First-principles data

Calculations on the (010) face of ordered Ge0.25Si0.75 (Pmn2_1) (7.8 Å film with H-terminated surfaces) with PBE yield an electron affinity of 3.50 eV. Calculations on the (010) surface of Mg2ZnSi3N6 (Cm) (13.8 Å film) with r2SCAN yield an electron affinity of 3.00 eV. Calculations on a 2D form of Bi2SeTe2 with HSE06@PBE yield an electron affinity of 4.31 eV. With PBEsol, we obtain for the (11-20) face of WC-type TaAs (11.8 Å thick) a density of states within about 0.2 eV of the Fermi level of 0.386 states/eV per atom. With PBE, we obtain for CoNiCu (Imm2) (remark: doubtful: it includes the strain energy of another functional's geometry) a formation energy of 0.11 eV per atom. With PBEsol, we obtain for the (100) face of gamma-CuTi-type ZrAg (6.9 Å thick) a work function of 3.58 eV. With PBE, we obtain for Sc3InGa4N8 (P1) a computed band gap of 2.19 eV. With PBEsol, we obtain for a neutral tin vacancy (V_Sn) in ordered Sn0.2Si0.8C (R3m) (supercell size: 40 atoms) a mean outward shift of the defect site's first shell of neighbours of -0.032 Å and a largest shift of a host atom of 0.161 Å.